Calculated properties

[HSE06] Cd3HgS2Te2 [P3m1], (11-20) surface, 8.7 Å film: calculated Eg^dir = 2.066 eV
[HSE06] Mg6SSe5 [C2/m, no. 12]: calculated Eg^dir = 2.886 eV, mh* (harmonic average over directions) = 0.390 m_0
[HSE06] SnTe2 [P-3m1], (0001) surface, 5.7 Å film (remark: doubtful): calculated Eg^dir = 0.744 eV
[r2SCAN+rVV10] HgZnTe2 [I-42d], (110) surface, 8.9 Å film: calculated Eg^dir = 1.485 eV
[HSE06] Pb4SSe2Te(110) surface [P4/mmm, no. 123], thickness t = 6.2 Å: calculated Eg^dir = 1.507 eV
[r²SCAN] NaLuSe2 [R-3m], (10-10) surface, 10.4 Å film (remark: doubtful: the gap is so narrow that the bands may be crossed or inverted): calculated Eg^dir = 0.024 eV
[HISS+SOC] RbTlO [C2/m, no. 12]: calculated Eg^dir = 2.823 eV
[r2SCAN+D4] MgZn3SSe3 [Cm, no. 8]: calculated Eg^dir = 2.335 eV